First-principles data

[transition-state theory on HSE06-D3(BJ)//r2SCAN+rVV10 with a CCSD(T) cluster correction] hydroxylated α-cristobalite SiO2(101) (single silanols, 4.9 OH/nm²), reaction O-H* + GeCl4 + NH3 → O-GeCl3* + NH3·HCl (first ligand exchange), 1.63 nm² supercell (remark: r2SCAN+rVV10 missed its lab check on barriers; the products lie above the transition state): base-10 log of the elementary-step rate constant, in s⁻¹, from the adsorbed initial state at 100 °C = 7.8, base-10 log of the elementary-step rate constant, in s⁻¹, from the adsorbed initial state at 200 °C = 8.5, base-10 log of the elementary-step rate constant, in s⁻¹, from the adsorbed initial state at 300 °C = 8.9, base-10 log of the elementary-step rate constant, in s⁻¹, from the adsorbed initial state at 400 °C = 9.2
[transition-state theory on r2SCAN+rVV10] β-Si3N4(10-10) (NH2: 4.5 nm⁻², NH: 4.5 nm⁻²), etch step (*N)3SiF + HCl(g) → (*N)2SiClF + *NH (HCl breaking the Si-N back bond), 1.32 nm² surface cell (remark: this method missed its lab check on barriers; a higher saddle may lie on the way; a proton is already shared or passed in the adsorbed state): log base 10 of the per-second reaction rate constant of the adsorbed species at 25 °C = -23.7, log base 10 of the per-second reaction rate constant of the adsorbed species at 250 °C = -8.1, log base 10 of the per-second reaction rate constant of the adsorbed species at 600 °C = 0.2